a-Ga-Zn-O (cation ratio Ga:Zn = 1:1), Zn atom (bonded to 4 O; 2.52 Å from the defect) at interstitial H (charge -1; as a hydroxyl; nearest metals Zn at 2.2 Å, Zn at 2.3 Å, Zn at 2.4 Å, Zn at 2.5 Å and Zn at 2.8 Å) by DFT-r2SCAN (remark: not checked against measurements; a learned potential made the glass; metals trap two of the electrons; includes a lasting rearrangement of the glass; without the cell's charged background, about 0.2 eV higher per unit of positive charge; with the core hole its sign may differ) → initial-state Zn 1s binding-energy shift (relative to its element's mean in the defect-free film) 0.11 eV, initial-state Zn 1s binding-energy shift (relative to the same atom without the defect) -0.14 eV